Computed values

When ordered Cd₀.₂₅Hg₀.₅Zn₀.₂₅S₀.₂₅Te₀.₇₅ (Amm2, #38) is calculated with hybrid DFT (HSE06), the volume is 31.2 Å³/atom.